{"formula": "tetragonal LaYCd6", "sg": "No. 123", "xc": "r2SCAN", "V/N [A^3/atom]": 23.8}